{"compound": "rhombohedral lithium orthotellurate (Li6TeO6)", "space_group": "R-3", "method": "r2SCAN", "pressure shift rate of the highest-frequency vibrational mode [cm-1/GPa]": 4.9, "Grüneisen parameter of the highest-frequency mode": 0.35, "incompressibility [GPa]": 51}
{"compound": "alpha-Hf(HPO4)2·H2O", "method": "r2SCAN+rVV10", "highest phonon frequency ω_max [cm^-1]": 3725, "DOS-weighted average phonon frequency ωav [cm^-1]": 783, "Debye temperature from the first moment of the phonon density of states [K]": 1502, "widest gap in the phonon density of states [cm^-1]": 1449, "zero-point vibrational energy (ZPVE) [meV/atom]": 145.6, "gravimetric heat capacity at constant volume (298 K) [J g⁻¹ K⁻¹]": 0.583}
{"compound": "CrMoO4", "space_group": "I41md", "method": "r2SCAN+U and HSE06", "highest polar longitudinal optical phonon frequency [cm^-1]": 787}
{"compound": "BaMo2O2(P2O7)2", "space_group": "P21/c", "method": "r2SCAN+U", "root-mean-square displacement of Ba along one axis at 0 K [Å]": 0.046, "root-mean-square displacement of Mo along one axis at 0 K [Å]": 0.034, "root-mean-square displacement of P along one axis at 0 K [Å]": 0.041, "root-mean-square displacement of O along one axis at 0 K [Å]": 0.062}